DFT results

NbSnS3Se [Cm], N substituting for S (site 5 of 6), 1 in 18 | PET-MAD-S 1.6 (machine-learned potential) (remark: doubtful: it includes the strain energy of another functional's geometry) | substitution energy: 1.3 eV
MgZnO2 [P4/mmm], F substituting for O (next to 4 Mg and 2 Zn), 1 in 16 | DFT (PBEsol) (remark: doubtful) | substitution energy: 1.1 eV
CuAl2-type RhZr$_2$, substitutional Ni on the Rh site, 1 in 8 | DFT (PBEsol) | substitution energy: 0.6 eV
TaNb2P3 [P-6m2], Hf substituting for Nb, 1 in 8 | DFT (PBEsol) (remark: doubtful: it includes the strain energy of another functional's geometry) | substitution energy: -0.1 eV
B1 strontium telluride, substitutional Hg on the Sr site, 1 in 16 | DFT (r2SCAN) | substitution energy: 4.9 eV
silicon (Si), O substitutional, 1 in 54 | DFT (PBE) | substitution energy: -0.2 eV
SnSiO$_4$ [Cmmm, #65], substitutional Sb on the Sn site, 1 in 4 | PET-OMat-S (machine-learned potential) | substitution energy: 1.9 eV
Ag$_5$PS$_4$Cl$_2$ [Amm2, #38], substitutional Si on the P site, 1 in 4 | DFT (PBE) (remark: doubtful: it includes the strain energy of another functional's geometry) | substitution energy: -0.6 eV